Computed values

Within DFT (r2SCAN), a P atom occupying a Si lattice site in 4H-carborundum (ground-state configuration in each charge state) (remark: not checked against measurements) is found to have a relaxation volume (charge +1, Fermi level at the valence band top) of -2.4 Å³, a relaxation volume (charge +1, Fermi level at the conduction band bottom) of -2.1 Å³, a slope of the formation energy with tensile biaxial strain in the (001) plane (charge +1, Fermi level at the valence band top) of 28 meV/% and a slope of the formation energy with tensile strain under uniaxial stress along [100] (charge +1, Fermi level at the valence band top) of 11 meV/%.
Within hybrid DFT (HSE06), a single Cl-for-O substitution in an amorphous oxide with cation composition In:Ga:Zn = 1:1:4 (3-fold O site, pre-defect distances 1.85/1.85 Å to Ga and 1.92 Å to Zn) (remark: a learned potential made the glass; not checked against measurements; one site in one model) is found to have a reaction energy of filling the O vacancy (negative if favourable) (from ½Cl2, charge 0 when empty and +1 when filled, Fermi level at the conduction band minimum) of -1.66 eV and a reaction energy of filling the O vacancy (negative if favourable) (from ½Cl2, charge +2 when empty and +1 when filled, Fermi level at the conduction band minimum) of -1.95 eV.
Within rev-vdW-DF2//r2SCAN+rVV10, the etch step (*N)2(*NH)SiF + HF(g) + H2O(g) → (*N)(*NH)SiF2 + *NH + H2O(g) (HF breaking the Si-N back bond (to *N), with H2O as the proton's relay) on β-Si3N4(0001) with 6.0 OH and 6.0 NH per nm² (1.50 nm² cell) (remark: not checked against measurements; the surface is metastable, as it has a lower form) is found to have a co-adsorption energy of both molecules before reaction (negative if bound) of -1.08 eV, a reaction energy (from the separated reactants to the separated products) of 0.08 eV, a reaction energy (from the separated reactants to the separated products, at the best site found) of -0.16 eV and a reaction energy (from the separated reactants to the adsorbed products, before desorption) of -0.40 eV.
Cu3P (space group P-3m1) (r2SCAN structure) was studied in DFT (r2SCAN) (remark: the lattice has imaginary phonons at 295 K in one or more functionals), where its product ρλ of resistivity and mean free path (constant mean free path, along a) equals 12.6 ×10⁻¹⁶ Ω m², its product ρλ of resistivity and mean free path (constant mean free path, along c) equals 17.0 ×10⁻¹⁶ Ω m² and its product ρλ of resistivity and mean free path (constant mean free path, from the conductivity's mean over directions) equals 13.8 ×10⁻¹⁶ Ω m².
the aqueous oxidation of the Si-Si bond of SiH2-SiH2 in the ring SiH2(SiH2)5 (a cluster model of amorphous silicon) by HO2⁻ (extra explicit H2O: 3, etchant: 1 mol/L, reaction type: multistep oxidation) was studied in LC-ωPBE-D3(BJ)/SMD//B3LYP-D4 (remark: this method missed its lab check; the change with temperature is unreliable), where its log10 of the Eyring rate per bond in s⁻¹ (80 °C, 1 mol/L of etchant) equals 0.6.
An O atom (in CH3O3S; bonded to S, and to Si of the surface) of reacted MeSO3H (split into CH3O3S (on Si) and H (on O)) on dried amorphous SiO2, with strained, exposed Si and 1.4 free OH per nm² (coverage 0.69 per nm²) was studied in r2SCAN ΔSCF on r2SCAN+rVV10 geometries (remark: not checked against measurements; one small patch, and a learned potential made the glass; the surface is metastable, as it has a lower form; other products may be lower), where its core-level O 1s binding-energy shift (relative to O bonded to S in gaseous MeSO3H) equals 0.99 eV, its initial-state part of the O 1s shift (relative to O bonded to S in gaseous MeSO3H) equals 2.08 eV and its final-state (screening) part of the O 1s shift (relative to O bonded to S in gaseous MeSO3H) equals -1.09 eV.
A Cl atom (bonded to B) of intact adsorbed BCl3 on Ir(111) with a quarter monolayer of O adsorbed at fcc hollows in a (2×2) pattern (areal coverage of 0.98 per square nanometer) was studied in PBEsol ΔSCF on r2SCAN+rVV10 geometries (remark: not checked against measurements; partly dissociated, with a bond stretched by over 18%; a bond of the surface opens), where its core-level Cl 2p3/2 binding-energy shift (relative to Cl bonded to B in gaseous BCl3, after adding the adsorbate-free surface's work function) equals -2.59 eV.
Within DFT (r2SCAN), an O atom (bonded to 2 Ga and 1 Zn; 2.75 Å from the defect) (the higher in shift of 2 such) at an O vacancy (charge +2; the missing O was bonded to 1 Ga and 2 Zn; nearest metals Zn at 2.1 Å, Ga at 2.5 Å, Zn at 2.5 Å, Ga at 2.6 Å and Ga at 3.7 Å) in amorphous GaZnO_x (Ga/Zn = 1/2) (remark: not checked against measurements; a learned potential made the glass; without the cell's charged background, about 0.2 eV higher per unit of positive charge; with the core hole its sign may differ) is found to have an initial-state O 1s binding-energy shift (relative to its element's mean in the defect-free film) of 0.43 eV and an initial-state O 1s binding-energy shift (relative to the same atom without the defect) of 0.20 eV.